First-principles data

Task: estimate the DD-r2SCAN result for a Nb<sub>Hf</sub>-C<sub>O</sub> pair in monoclinic HfO<sub>2</sub> in P2<sub>1</sub>/c, no. 14 (lowest-energy configuration for each charge state) (remark: not checked against measurements).
Answer: lowest principal value of the defect elastic dipole, q = -1, Fermi energy at the valence-band maximum (expansion positive) -0.4 eV, middle of the three eigenvalues of the elastic dipole P, charge state q = -1, Fermi level pinned at the VBM, P > 0 for expansion 2.6 eV and P<sub>1</sub> in the -1 charge state for E<sub>F</sub> = E<sub>v</sub> (elastic dipole principal values ordered P<sub>1</sub> ≥ P<sub>2</sub> ≥ P<sub>3</sub>, positive for dilatation of the crystal) 6.6 eV

Task: estimate the RPBE//rev-vdW-DF2 result for N<sub>2</sub> coadsorbed with acac on Mo(110) (acac preadsorbed at 2.3 nm⁻²) (1.75 nm² cell, acac: acetylacetonate) (remark: the same calculation in rev-vdW-DF2 missed its lab check on clean surfaces; the layer rearranges into a higher form than its reference, and a lower one may exist; the layer has a lower arrangement that the search missed).
Answer: adsorbate binding energy (negative = attractive) -0.28 eV